Calculated properties

compound & space group & case & method & remark & result \\
\hline
cubic Ir & Fm-3m, no. 225 & (111) cleavage through a layer of substitutional Zn on Ir sites, 1 Zn per 4 primitive in-plane unit cells (planar density 3.91 × 10¹⁴ cm⁻²), electrically neutral cell, cleaved between layers initially 2.22 Å apart, Zn on the relaxed fracture surface & r²SCAN & - & WF (of the face with Zn) 5.28 eV \\
hexagonal Ru & P6$_{3}$/mmc, no. 194 & (0001) cleavage through a layer of substitutional Cu on Ru sites, 1 Cu per 2 primitive in-plane unit cells (planar density 7.9 × 10¹⁴ cm⁻²), electrically neutral cell, cleaved between layers initially 2.13 Å apart, Cu on the relaxed fracture surface & r²SCAN & r2SCAN probably overstates the clean faces' magnetism & WF (of the face with Cu) 4.71 eV \\